DFT results

Ga2Al3N5 (gallium aluminum nitride) (#119), substitutional Pb on the Al site (site 1 of 2), 1-in-15 replacement by DFT-PBEsol -> net spin moment of the cell 0.926 μB, largest spin moment on one atom 0.143 μB
PtNi5Al6 (Pmmm), neutral O interstitial, 24-atom cell by DFT-HSE06 -> density of states within about 0.4 eV of the Fermi level 0.260 states/eV per atom
Sc3Ru2Ni intermetallic (#123) by vdW-DF-cx -> density of states within about 0.4 eV of the Fermi level 0.572 states/eV per atom
Ca2ZnSn intermetallic (#123), neutral Ca-site vacancy, cell size N_atoms = 32 by DFT-PBEsol -> density of states within about 0.4 eV of the Fermi level 0.403 states/eV per atom